Q: What does PBE0-D3(BJ)//ωB97X-D3(BJ) give for the gas-phase dissociative ionization e⁻ + SnOF2 → SnOF + F⁺ + 2 e⁻ (remark: not checked against measurements)?
A: The thermodynamic threshold (T = 0 K) is 20.95 eV.

Task: estimate the r2SCAN result for a Ga atom (neighbours O at 1.84, 1.85 and 1.87 Å; H at 1.55 Å; nearest metal Zn at 2.94 Å; 1.55 Å from the defect) at interstitial H (charge -1; as H on metal; nearest metals Ga at 1.5 Å, Zn at 1.7 Å, Ga at 2.9 Å, Ga at 3.3 Å and Ga at 3.4 Å) in In-Ga-Zn oxide (amorphous, 1:4:1 metal atomic ratio) (remark: not checked against measurements; a learned potential made the glass; usually not the lowest form at this charge; without the cell's charged background, about 0.2 eV higher per unit of positive charge; with the core hole its sign may differ).
Answer: initial-state Ga 1s core-level shift (CLS) from the mean Ga binding energy in the defect-free film -0.06 eV and initial-state Ga 1s core-level binding energy shift relative to the same atom in the defect-free structure -0.30 eV

Task: estimate the ωB97M-V//r2SCAN+rVV10 result for bis(tert-butylimido)bis(dimethylamido)molybdenum adsorbed on a full inhibitor layer of acetic acid (bound by AcOH + OH* → C2H3O2* + H2O; 3.4 per nm²), less one molecule per cell, on amorphous SiO2 with 4.1 OH per nm² (1.45 nm² cell) (remark: not checked against measurements; one patch of a glass that a learned potential made; the slab has a lower form).
Answer: molecular adsorption energy (negative if bound) -1.06 eV

Task: estimate the r2SCAN result for H at an interstitial site in V (vanadium) (Im-3m) (lowest-energy site, H coordinated by 4 V) (remark: run without spin, though r2SCAN would give the crystal moments).
Answer: partial charge on hydrogen from Bader analysis -0.73 e and QTAIM atomic basin volume of H 4.4 Å3

Q: What does HSE06 give for Ti at an interstitial site in c-silicon (most stable geometry for each charge state)?
A: The (+/0) donor level above the valence band is 1.05 eV, the dε(+1/0)/dP, referenced to the VBM is -20 meV/GPa and the d[E_C − ε(+1/0)]/dP is 3 meV/GPa.
Experiment gives Si (Fd-3m) a defect level above the valence band of 0.89 eV (for Ti, donor (0/+), interstitial).

Task: estimate the ωB97M-V//ωB97X-D3(BJ) result for gaseous SbCl2(OEt) (name: dichloro(ethoxo)antimony) (remark: not checked against measurements).
Answer: IP_vert 10.46 eV, EA (adiabatic) 1.49 eV and E(neutral) − E(anion) at the anion's equilibrium geometry 3.30 eV

Task: estimate the HSE06 result for Ge on S's site in wurtzite CdS (P63mc) (with the pure elements as reservoirs) (remark: not checked against measurements).
Answer: defect formation energy at mid-gap 4.16 eV, ground-state defect charge for E_F − E_V = E_g/2 1 e, defect formation energy at the valence band maximum (q = +4) 0.48 eV, defect formation energy at the valence band maximum (q = +2) 2.02 eV, defect formation energy at the valence band maximum (q = +1) 3.04 eV and defect formation energy at the valence band maximum (q = 0) 4.23 eV

Q: What does PBEsol on rescaled r2SCAN geometries give for a free-standing (111) nanofilm (thickness 1.11 nm) of Ir (iridium) (Fm-3m) (slab of 5 atomic layers, ordered N adlayer (7.8 atoms/nm²) on the top surface)?
A: The density of states at the Fermi energy per conductor atom is 1.13 states/(eV atom).

Task: estimate the r2SCAN on r2SCAN+rVV10 geometries result for a free-standing (001) film of 2 cation layers cut from non-polar orthorhombic (Pbcn) ZrO2 (indexed on a 5.0 × 5.6 × 5.2 Å cell, bare) (remark: not checked against measurements).
Answer: energy of the uncleaved crystal above the bulk monoclinic phase (space group P21/c) 125.9 meV per cation

Task: estimate the CCSD(T)//ωB97X-D3(BJ) result for cleavage of the CuF–OH bond in gas-phase CuF(OH) (remark: not checked against measurements).
Answer: bond dissociation energy (BDE) at 0 K 2.80 eV

Q: What does PBEsol on r2SCAN+rVV10 geometries give for a vacuum-separated HfO2 (101) slab containing 5 cation planes and constructed from the tetragonal structure (space group P42/nmc) (Miller indices referred to a 3.6 × 3.6 × 5.2 Å cell, 6 H2O adsorbed per 45 Å² surface cell on each side) (remark: not checked against measurements)?
A: The relative energy ΔE taking the bulk m-phase (P21/c) and isolated H2O at 0 K as zero is -121.6 meV per cation and the energy of the uncleaved crystal above the bulk monoclinic phase (space group P21/c) is 134.8 meV per cation.

Task: estimate the PBEsol result for a free-standing (110) nanofilm (thickness 0.49 nm) of Co (cobalt) (Fm-3m) (4-layer slab).
Answer: relaxed interlayer distance between layers 1 and 2 from the top 1.043 Å, relaxed interlayer distance between layers 2 and 3 from the top 1.327 Å and relaxed interlayer distance between layers 3 and 4 from the top 1.043 Å